Calculated properties

## 4H-SiC (P6₃mc, No. 186), oxygen-oxygen pair (Oᵢ–O_C), 4H polytype, charge 0, C1 but nearly Cs symmetry, atom: the other of the defect's two O, with 2 Si as neighbours
DFT-r2SCAN results
Si-O-Si angle: 164 °